Calculated properties

DFT (r2SCAN) run on Sc6SiSe3S2(010) (space group No. 12), 11.2 Å film finished: surface energy σ = 1.03 J m-2
MS1 run on Ta4Rh (space group I4/m), (110) surface, 15.1 Å film (remark: doubtful: it includes the strain energy of another functional's geometry) finished: surface energy σ = 3.50 J m-2
DFT (PBEsol) run on IrSiTe(001) (space group No. 14), 8.7 Å film finished: surface energy σ = 1.23 J m-2
BEEF-vdW run on HfB(001) (space group No. 63), 11.2 Å film (remark: doubtful: it includes the strain energy of another functional's geometry) finished: surface energy σ = 2.85 J m-2
SevenNet-0 (machine-learned potential) run on Ag2HgGeS2Te2 (space group Fmm2), (110) surface, 15.0 Å film finished: surface energy σ = 0.17 J m-2
DFT (PBEsol) run on VTiGe(001) (space group No. 62), 4.0 Å film finished: surface energy σ = 2.51 J m-2
hybrid DFT (HSE06) run on CsBeF3 (space group P212121), (001) surface, 6.5 Å film (remark: doubtful: it includes the strain energy of another functional's geometry) finished: surface energy σ = 0.11 J m-2
mBEEF run on Cs2LiCrBr6 (space group P-3m1), (10-10) surface, 19.3 Å film (remark: doubtful: it includes the strain energy of another functional's geometry) finished: surface energy σ = 0.13 J m-2
DFT (r2SCAN) run on double perovskite PtCoLa2O6(010), 8.7 Å film finished: surface energy σ = 1.22 J m-2
TM run on AuRh2Y2(100) (space group No. 127), 7.1 Å film (remark: doubtful: it includes the strain energy of another functional's geometry) finished: surface energy σ = 1.76 J m-2
hybrid DFT (HSE06) run on CuPd2Sc(100) (space group No. 139), 8.0 Å film (remark: doubtful: it includes the strain energy of another functional's geometry) finished: surface energy σ = 1.61 J m-2
hybrid DFT (HSE06) run on Al5Ga(11-20) (space group No. 187), 7.1 Å film (remark: doubtful: it includes the strain energy of another functional's geometry) finished: surface energy σ = 0.94 J m-2
hybrid DFT (HSE06) run on RhNb2(100) (space group No. 140), 12.4 Å film (remark: doubtful: it includes the strain energy of another functional's geometry) finished: surface energy σ = 2.59 J m-2
hybrid DFT (HSE06) run on Ga2HgSe2(010) (space group No. 12), 3.7 Å film (remark: doubtful: it includes the strain energy of another functional's geometry) finished: surface energy σ = 0.36 J m-2
DFT (PBEsol) run on AgScGe(11-20) (space group No. 187), 10.8 Å film finished: surface energy σ = 1.41 J m-2
hybrid DFT (HSE06) run on Ti3Se4 (space group C2/m), (110) surface, 13.3 Å film (remark: doubtful: it includes the strain energy of another functional's geometry) finished: surface energy σ = 0.67 J m-2
r2SCAN+rVV10 run on FeV3Nb2(10-10) (space group No. 194), 4.3 Å film finished: surface energy σ = 3.15 J m-2
MACE-MPA-0 (machine-learned potential) run on Ti3Zr3SiAs2(10-10) (space group No. 189), 6.0 Å film finished: surface energy σ = 1.61 J m-2
DFT (PBEsol) run on wurtzite-derived Mg2SbN3(110), 15.4 Å film finished: surface energy σ = 1.68 J m-2
DFT (LDA) run on IrAsTe(100) (space group No. 31), 5.9 Å film (remark: doubtful: it includes the strain energy of another functional's geometry) finished: surface energy σ = 1.57 J m-2
SevenNet-0 (machine-learned potential) run on GaAgRbF6(100) (space group No. 5), 8.6 Å film (remark: doubtful) finished: surface energy σ = 0.27 J m-2
OFR2 run on HfO2(100) (space group No. 12), 10.3 Å film (remark: doubtful: it includes the strain energy of another functional's geometry) finished: surface energy σ = 1.18 J m-2
DFT (r2SCAN) run on ZrY2Sb3(001) (space group No. 139), 9.0 Å film finished: surface energy σ = 0.59 J m-2
BLYP run on CoRh(001) (space group No. 141), 12.9 Å film (remark: doubtful: it includes the strain energy of another functional's geometry) finished: surface energy σ = 1.78 J m-2